Crystal, Symmetry, System, Theory, Result
K3ZnF6, "P-1, No. 2", (001) plane strained biaxially by +1.5%, HSE06, cell volume per atom 17 A^3/atom
Cs2RbKClF3, "Pm, No. 6", -, HSE06+BSE, lowest direct exciton binding energy 1.232 eV; energy of the first bright exciton 5.355 eV; n_BSE(589 nm) 1.637